Simulation summary

interstitial O near the interface of amorphous SiO2 on amorphous InGaZnO4, 3.2 Å into the amorphous InGaZnO4 from interface 2, bonded to 2 In + 1 O at charge +1, bonded to 3 In + 1 Zn at charge -2
functional: hybrid DFT (HSE06)
remark: one site in one model; one charge is only metastable; the glass itself may hold the carrier; includes a wider rearrangement of the stack; this method missed its lab check; includes rebonding
optical (vertical) transition level ε_opt(-1→0) with respect to the valence band maximum of amorphous InGaZnO4: 0.08 eV
relaxation energy after the vertical transition from charge -1 to 0: 3.02 eV
ΔQ (0/-1): 21.4 amu^½ Å